Computed values

When Zr3O (P321, no. 150) is calculated with r2SCAN meta-GGA, the magnetic moment is 0.00 μB/atom. We ran r2SCAN meta-GGA on Ga6PtK (P4/nmm, no. 129) and found that its magnetic moment is 0.00 μB/atom. When Ti3O2 (R-3m, no. 166) is calculated with r2SCAN meta-GGA, the magnetic moment is 0.00 μB/atom. When Rh4AuSb12 (Im-3) is calculated with r2SCAN meta-GGA, the magnetic moment is 0.00 μB/atom. We ran HSE06+D3 on Al2SiTe (I-42d) and found that its magnetic moment is 0.00 μB/atom. We ran r2SCAN meta-GGA on Ni2LaSbP (P4/nmm, no. 129) and found that its magnetic moment is 0.00 μB/atom. When In9Mg (R-3m, no. 166) is calculated with r²SCAN+rVV10, the magnetic moment is 0.00 μB/atom. When Mg3LaSrLiN4 (C2/m, no. 12) is calculated with r2SCAN meta-GGA, the magnetic moment is 0.00 μB/atom. We ran HSE06 hybrid DFT on RbNbO3 (P4mm) and found that its magnetic moment is 0.00 μB/atom. We ran r2SCAN meta-GGA on InIrCa4 (F-43m, no. 216) and found that its magnetic moment is 0.00 μB/atom. When Nb2NaKTe4 (Pnnm, no. 58) is calculated with r²SCAN+rVV10, the magnetic moment is 0.00 μB/atom. When RbHf2Ti2N5 (R-3m) is calculated with r2SCAN meta-GGA, the magnetic moment is 0.00 μB/atom. When Mg11Ti3O14 (R3) is calculated with r2SCAN meta-GGA, the magnetic moment is 0.00 μB/atom. When MnLi15O8 (Pmm2, no. 25) is calculated with r2SCAN meta-GGA, the magnetic moment is 0.08 μB/atom. When Ac2PoO2 (I4/mmm, no. 139) is calculated with r2SCAN meta-GGA, the magnetic moment is 0.00 μB/atom. We ran r2SCAN meta-GGA on Y3BiO6 (P-1) and found that its magnetic moment is 0.00 μB/atom.